{"compound": "reaction ReO2Cl2(g) + e⁻ → ReOCl2⁺(g) + O(g) + 2e⁻", "method": "r2SCAN-D4//ωB97X-D3(BJ)", "remark": "not checked against measurements; a ground state's spin is unsure", "thermochemical threshold Eth(0 K) [eV]": 14.90}
{"compound": "the gas-phase dissociative ionization e⁻ + TaMeCl → TaCl + CH3⁺ + 2 e⁻", "method": "r2SCAN-D4//ωB97X-D3(BJ)", "remark": "not checked against measurements; includes a large, rough spin-orbit shift; a ground state's spin is unsure", "thermochemical threshold Eth(0 K) [eV]": 13.34}
{"compound": "the gas-phase dissociative ionization e⁻ + PO2(OH) → PO2⁺ + OH + 2 e⁻", "method": "r2SCAN-D4//ωB97X-D3(BJ)", "remark": "not checked against measurements", "thermochemical threshold Eth(0 K) [eV]": 15.21}
{"compound": "gas-phase negative ion formation via e⁻ + SnCl2I2 → SnCl2I + I⁻", "method": "PBE0-D3(BJ)//ωB97X-D3(BJ)", "remark": "not checked against measurements", "thermochemical threshold Eth(0 K) [eV]": -0.62}
{"compound": "gas-phase ion-pair formation e⁻ + GaMe3(OH2) → GaMe2(OH2)⁺ + CH3⁻ + e⁻", "method": "ωB97M-V//ωB97X-D3(BJ)", "remark": "not checked against measurements", "thermochemical threshold Eth(0 K) [eV]": 8.30}
{"compound": "gas-phase negative ion formation via e⁻ + AsOI → AsO + I⁻", "method": "CCSD(T)//ωB97X-D3(BJ)", "remark": "not checked against measurements", "thermochemical threshold Eth(0 K) [eV]": -0.84}
{"compound": "gas-phase dissociative electron attachment e⁻ + AsH2(OEt) → AsH2⁻ + OEt", "method": "CCSD(T)//ωB97X-D3(BJ)", "remark": "not checked against measurements; a structure keeps a stray imaginary mode", "thermochemical threshold Eth(0 K) [eV]": 1.66}
{"compound": "the gas-phase dissociative electron attachment e⁻ + Ni(CO)2(NH3) → Ni(CO)2⁻ + NH3", "method": "r2SCAN-D4//ωB97X-D3(BJ)", "remark": "not checked against measurements; the double hybrid and the other functionals disagree", "thermochemical threshold Eth(0 K) [eV]": 0.33}
{"compound": "gas-phase dissociative electron attachment e⁻ + GaHEt2 → GaHEt + C2H5⁻", "method": "ωB97M-V//ωB97X-D3(BJ)", "remark": "not checked against measurements", "thermochemical threshold Eth(0 K) [eV]": 3.22}
{"compound": "gas-phase dissociative electron attachment e⁻ + Mg(OH)(OEt) → Mg(OH) + OEt⁻", "method": "CCSD(T)//ωB97X-D3(BJ)", "remark": "not checked against measurements", "thermochemical threshold Eth(0 K) [eV]": 2.50}
{"compound": "O2CH⁻ formation from gaseous Ga(O2CH)2 by electron-induced ion-pair dissociation, leaving Ga(O2CH)⁺", "method": "PBE0-D3(BJ)//ωB97X-D3(BJ)", "remark": "not checked against measurements", "thermochemical threshold Eth(0 K) [eV]": 8.16}
{"compound": "gas-phase ion-pair formation e⁻ + SiMe(OSiH3) → SiMe⁺ + SiH3O⁻ + e⁻", "method": "B2GP-PLYP-D3(BJ)//ωB97X-D3(BJ)", "remark": "not checked against measurements", "thermochemical threshold Eth(0 K) [eV]": 9.18}
{"compound": "gas-phase dipolar dissociation e⁻ + Ga(SH) → Ga⁺ + SH⁻ + e⁻", "method": "B2GP-PLYP-D3(BJ)//ωB97X-D3(BJ)", "remark": "not checked against measurements", "thermochemical threshold Eth(0 K) [eV]": 7.33}
{"compound": "ion-pair production in the gas phase (e + WSCl3 → WCl3⁺ + S⁻ + e)", "method": "r2SCAN-D4//ωB97X-D3(BJ)", "remark": "not checked against measurements; a ground state's spin is unsure", "thermochemical threshold Eth(0 K) [eV]": 11.11}
{"compound": "gas-phase dissociative ionization e⁻ + AlHMeCl → AlHCl⁺ + CH3 + 2 e⁻", "method": "r2SCAN-D4//ωB97X-D3(BJ)", "remark": "not checked against measurements", "thermochemical threshold Eth(0 K) [eV]": 10.83}
{"compound": "gas-phase ion-pair formation e⁻ + ZnEt2(SMe2) → ZnEt(SMe2)⁺ + C2H5⁻ + e⁻", "method": "r2SCAN-D4//ωB97X-D3(BJ)", "remark": "not checked against measurements", "thermochemical threshold Eth(0 K) [eV]": 8.04}